Computed values

crystal & case & theory & remark & result \\
\hline
amorphous SiO2 bearing 4.1 silicon-bound CH3 groups per square nanometer & C atom (in a molecule with no bond to the surface; bonded to 3 H and N; one of 4 alike) of intact adsorbed Zr(NEtMe)4, areal coverage of 0.69 per square nanometer & PBEsol ΔSCF on r2SCAN+rVV10 geometries & not checked against measurements; one small patch, and a learned potential made the glass & ΔBE C 1s vs. isolated Zr(NEtMe)4 molecule (C bonded to 3 H and N, 4-atom average) -0.74 eV \\
hydroxylated m-HfO2(001) slab with 7.6 bridge-bonded OH per nm² of surface & F atom (bonded to Hf of the surface) of reacted HF (split into F (on Hf) and H (on O)), areal coverage of 0.95 per square nanometer & HSE06 ΔSCF on r2SCAN+rVV10 geometries & its lab check passed, but had no case like this; other products may be lower & F 1s BE (vs. E_vac of the adsorbate-free surface, one-point calibration to experiment) 688.95 eV \\